{"compound": "amorphous In-Ga-Zn oxide (In:Ga:Zn = 1:3:6)", "system": "O atom (bonded to 2 Ga and 1 Zn; 3.31 Å from the defect) at an O vacancy (charge +2; the missing O was bonded to 1 Ga and 3 Zn; nearest metals Zn at 2.0 Å, Zn at 2.5 Å, Zn at 2.7 Å, Ga at 2.8 Å and Ga at 3.1 Å)", "method": "r²SCAN", "remark": "not checked against measurements; a learned potential made the glass; includes a lasting rearrangement of the glass; without the cell's charged background, about 0.2 eV higher per unit of positive charge; with the core hole its sign may differ", "initial-state chemical shift of the O 1s binding energy from its mean in the defect-free film [eV]": -0.14, "initial-state O 1s core-level shift (CLS) from the same atom's binding energy in the pristine structure [eV]": -0.06}
{"compound": "HCl adsorbed on the hydroxylated (1-102) surface of α-Al2O3 carrying 4.1 terminal and 4.1 bridging OH per nm²", "system": "coverage 0.82 per nm², reacted: split into Cl (on Al) and H (on O), 1 Cl-H bond opened", "method": "RPBE-D3//r2SCAN+rVV10", "remark": "not checked against measurements", "adsorption energy of the reacted state relative to the gas-phase molecule (negative if exothermic) [eV]": -1.84}
{"compound": "the gas-phase dissociation GaH2(OEt) → GaH(OEt) + H", "method": "ωB97M-V//ωB97X-D3(BJ)", "remark": "not checked against measurements", "bond strength (BDE, 0 K) [eV]": 3.36}
{"compound": "Os2Al3", "space_group": "I4/mmm", "system": "interstitial Os", "method": "RPBE + transition-state theory with r2SCAN vibrations", "remark": "the same calculation in r2SCAN missed its lab check on diffusion in compounds; its lowest form is Os on Al's site plus Al interstitial; a lower path may exist; uses lower magnetic states in which it wasn't relaxed", "log10 of the basal-plane defect diffusion coefficient in cm²/s at 300 °C": -5.9}
{"compound": "β-Si3N4(0001) with 6.0 Cl and 6.0 NH per nm²", "system": "recoil ejection of NH from the surface, kick along the outward normal to the group NH as a whole, which has 2 N-Si bonds to the surface and whose N lies 1.88 Å below the highest atom, 1.50 nm² cell at 0 K", "method": "r²SCAN", "mean length of its N-Si bonds to the surface (before the kick) [Å]": 1.69, "N-H bond length within the group (before the kick) [Å]": 1.01, "net Bader charge on the group before the kick [e]": -1.53, "Bader effective charge of the struck nitrogen atom before momentum transfer [e]": -2.01, "average QTAIM charge of the Si atoms directly bonded to it before the impulse [e]": 3.06}
{"compound": "perovskite polymorph of SrTiO3", "system": "(111) film at +3% biaxial strain, space group Cc, pseudocubic axes a ≤ b ≤ c", "method": "PBEsol", "remark": "the same calculation in r2SCAN+rVV10 missed its lab check; the cell is polar, so this may be a frozen ferroelectric's response; r2SCAN+rVV10 missed a lab check of how strain shifts anatase's soft mode; omits the quantum motion that keeps real SrTiO3 non-polar", "a-axis soft-mode frequency [1/cm]": 47, "soft TO mode frequency for E ∥ b [1/cm]": 54, "frequency of the c-polarised soft phonon [1/cm]": 54, "soft-mode fraction of the ionic dielectric constant along a": 0.12, "Δε_soft/ε_ion along b": 0.31, "soft-mode fraction of the ionic dielectric constant along c": 0.32}
{"compound": "a Si dangling bond (backed by one Ge, one O and one Si) near the interface of SiO2 on Si0.5Ge0.5(001) strained to Si", "system": "0.7 Å into the Si0.5Ge0.5 from interface 2, total charge 0, reaction: Si• + H2 → Si-H + H", "method": "LC-ωPBE", "remark": "one path at one site in one model; the released atom ends up bonded, not free; the same calculation in HSE06 missed its lab check", "energy of the initial state with respect to the neutral dangling bond plus free H2 [eV]": 0.57, "apparent reaction barrier measured from the isolated neutral dangling bond and gaseous H2 [eV]": 1.33, "energy of the separated products relative to the separated reactants [eV]": 1.10}
{"compound": "bare Ru(0001)", "system": "reaction HfCp(NMe2)3 → C11H22HfN3* + H* (by C-H scission; HfCp(NMe2)3 = (cyclopentadienyl)tris(dimethylamido)hafnium) at a full inhibitor layer of pyridine (bound by pyridine → pyridine*; 2.5 per nm²), 1.57 nm² cell", "method": "optB88-vdW//r2SCAN+rVV10", "remark": "not checked against measurements; a product has no bond to the surface, and might desorb", "adsorbed-product state energy with respect to the isolated reactants [eV]": -0.07}
{"compound": "diamond (carbon)", "system": "C_i–C_i center, charge +1, spin 1/2, about C2h symmetry, nucleus: C with 4 C at 1.41 to 1.56 Å, 3.25 Å from the atom with the most spin, mean of 2 alike", "method": "HSE06", "¹³C isotropic hyperfine parameter a_iso [MHz]": 15.1, "dipolar part of the ¹³C hyperfine interaction, (A∥ − A_iso)/2 [MHz]": 2.82, "Voronoi spin population of the atom [electrons]": 0.018, "s-orbital spin population in the atom's PAW sphere [electrons]": 0.002, "l = 1 component of the spin population in the atom's PAW sphere [electrons]": 0.013}
{"compound": "anatase-type TiO2 with Te occupying 2 of the Ti sites in 8 formula units", "system": "stress-free P-1 structure, one SQS configuration", "method": "r2SCAN+rVV10", "remark": "not checked against measurements", "effective number of nearest neighbors around Te": 3.8, "greatest distance of any Te atom from its ideal site [angstrom]": 0.35, "greatest distance of any O atom from its ideal site [angstrom]": 0.86}
{"compound": "Ni3Sn", "space_group": "P63/mmc", "method": "HSE06", "remark": "not checked against measurements; this method has a lower state, which isn't used", "(ρ₀λ)_a, constant mean free path [×10⁻¹⁶ Ω m²]": 18.0, "product of bulk resistivity and electron mean free path for current along c, with constant mean free path [×10⁻¹⁶ Ω m²]": 7.42, "directionally averaged resistivity–mean free path product, constant-λ approximation [×10⁻¹⁶ Ω m²]": 12.2}
{"compound": "amorphous Ga2O3", "system": "O atom (bonded to 3 Ga; 1.51 Å from the defect) at an O vacancy (charge +2; the missing O was bonded to 3 Ga; nearest metals Ga at 1.9 Å, Ga at 2.0 Å, Ga at 2.1 Å, Ga at 2.7 Å and Ga at 2.9 Å)", "method": "r²SCAN", "remark": "not checked against measurements; a learned potential made the glass; without the cell's charged background, about 0.2 eV higher per unit of positive charge; with the core hole its sign may differ", "initial-state chemical shift of the O 1s binding energy from its mean in the defect-free film [eV]": 0.57, "initial-state O 1s core-level shift (CLS) from the same atom's binding energy in the pristine structure [eV]": 0.33}
{"compound": "In-Ga-Zn oxide (amorphous, 3:1:1 metal atomic ratio)", "system": "O atom (neighbours In at 2.09 Å (which has 4 O), In at 2.21 Å (6 O), In at 2.26 Å (6 O), In at 2.27 Å (4 O); 2.47 Å from the defect) at an O vacancy (charge +1; the missing O was bonded to 2 In and 2 Zn; nearest metals Zn at 1.7 Å, In at 2.1 Å, Zn at 2.3 Å, In at 2.4 Å and In at 3.8 Å)", "method": "HSE06 on r2SCAN geometries", "remark": "not checked against measurements; a learned potential made the glass; it may ionize in a larger cell; this form is never the stable one in HSE06", "isotropic ¹⁷O hyperfine constant a_iso [MHz]": -87.0, "¹⁷O hyperfine coupling A_xx (smallest-magnitude principal value) [MHz]": -73.0, "principal ¹⁷O HFCC (middle in magnitude) [MHz]": -74.0, "largest-magnitude principal value of the ¹⁷O hyperfine tensor [MHz]": -113}
{"compound": "substrate-free ZrO2 film with a thickness of 12 cation layers, cut parallel to the (011) plane of the polar Pca21 crystal", "system": "polarization along the c axis, (1×2) surface cell, 1 O²⁻ added to the positive side and 1 removed from the negative side per 76 Å²", "method": "r2SCAN+rVV10", "remark": "not checked against measurements; rough, as the bare film leaves this phase", "energy of the modified slab minus that of the bare slab, per pair of charges added to the faces [eV]": 1.180}
{"compound": "a free-standing (110) film of 5 cation layers cut from monoclinic (P21/c) Hf0.5Zr0.5O2", "system": "Hf and Zr in alternate planes, bare", "method": "one-shot HSE06 on r2SCAN+rVV10 orbitals and geometries", "remark": "this method missed its lab check; the k-mesh can miss a band edge", "bulk-referenced IP of the surface with the higher vacuum energy [eV]": 6.99, "ionisation energy from the bulk band edge (face with the lower vacuum level) [eV]": 6.89}
{"compound": "1e⁻/1H⁺ reduction of [Ce(OH)3(H2O)4]⁺(aq) to [Ce(OH)2(H2O)5]⁺(aq)", "method": "LC-ωPBE-D3(BJ)/SMD//B3LYP-D4 with no outer waters", "remark": "the same calculation in ωB97M-V/SMD missed its lab check; the method's mean absolute error on like measurements is 0.44 V", "standard reduction potential on the SHE scale [V]": 1.61}